formula & system & theory & remark & stable defect charge at E$_{F}$ − E$_{V}$ = 0, with E$_{V}$ that of a-HfO$_{2}$ [e] & equilibrium charge state at E$_{F}$ = E$_{C}$ in a-HfO$_{2}$ [e] \\
\hline
V_O near the a-HfO$_{2}$/a-SiO$_{2}$ interface, model 2 & within non-crystalline HfO$_{2}$, 1.0 Å from interface no. 1 & HSE06 & one site in one model; shallow levels aren't counted; a lower structure may be missing & 2 & 0.00 \\